DFT results

PtHf3C2(010) surface in Cmcm, #63 / r2SCAN / E_surf: 1.73 J/m²
Cu9Mg8Fe3Sb4O27 in Cm / r²SCAN+U / elastic shear modulus: 51 GPa / Young's modulus E: 135 GPa